- bilayer of GaSe-type GaInSe2 (Se-Ga-In-Se from the bottom) with its upper layer shifted 1/6 of the cell's long diagonal from AbbA AccA stacking, sites lettered from the bottom, anions in capitals, AbbA BaaB is at 1/3: r2SCAN+rVV10 (remark: not checked against measurements) stacking energy relative to AbbA BaaB 46.18 meV per unit cell, vdW gap d_vdW (atomic plane to atomic plane) 3.605 Å, electrostatic potential of the top vacuum region relative to the bottom one -468.8 mV